Q: What does DFT-r2SCAN give for an O atom (bonded to 3 Ga; 2.60 Å from the defect) at interstitial H (charge -1; as a hydroxyl; nearest metals Ga at 2.5 Å, Ga at 2.6 Å, Zn at 2.6 Å, Ga at 2.8 Å and Zn at 2.9 Å) in amorphous InGaZnO4 (cooled at 270 K/ps) (remark: such values missed their lab check; a learned potential made the glass; it may ionize in a larger cell; metals trap two of the electrons, and in HSE06 such forms are almost never as stable as charge +1)?
A: The C_Q (e²qQ/h) of ¹⁷O is 4.70 MHz and the asymmetry ηQ of the quadrupole coupling tensor is 0.36.

Q: What does HSE06//r2SCAN+rVV10 give for the reaction OH(surface) + HF(g) → F(surface) + H2O(g) on α-quartz SiO2(0001) with 9.7 geminal silanols per nm², after replacing 0.7 OH per nm² by F (1.44 nm² cell) (remark: not checked against measurements)?
A: The mean reaction energy between zero coverage and this coverage is -0.13 eV.

Q: What does one-shot HSE06 on r2SCAN+rVV10 orbitals and geometries give for a free-standing (111) film of 4 cation layers cut from polar orthorhombic (Pca21) HfO2 (polar axis c, with 1 × (OH⁻ added on the positive face and H⁺ added on the negative face) per 45 Å² cell) (remark: this method missed its lab check; sensitive to the arrangement of H; the k-mesh can miss a band edge)?
A: The bulk-referenced IP on the positive side of the polarization is 7.77 eV and the ionization energy from the bulk VBM at the negative polar surface is 7.35 eV.